Calculated properties

[PBEsol] LaAg2Zn intermetallic (space group C2/c): a = 5.460 Å, cell parameter along the b axis = 12.96 Å, c = 5.436 Å, volumetric mass density = 8.300 g/cm³, mean nearest-neighbour distance = 2.758 Å, cell angle beta (conventional cell) = 119.1 °
[HSE06] Ag2K2Rb2AsP (space group P1), ordered, space group P1, 67% unlike pairs: calculated band-gap energy = 1.88 eV